hydroxylated (0001) surface of wurtzite ZnO with 5.6 bridging OH groups per nm², O atom (in C2H7GaNO; bonded to H and Ga) of the adsorbed product of the step O-Ga(NMe2)2* + H2O → O-Ga(NMe2)(OH)* + HNMe2 (earlier: Ga(NMe2)3 monomer binds at O-H and loses NMe2 as HNMe2), θ = 0.92 nm⁻²
functional: r2SCAN ΔSCF on r2SCAN+rVV10 geometries
remark: its lab check passed, but had no case like this; the slab has an unscreened polarization field; the product may have lower forms
final-state (screening) contribution to the O 1s binding energy shift from the substrate line: 1.76 eV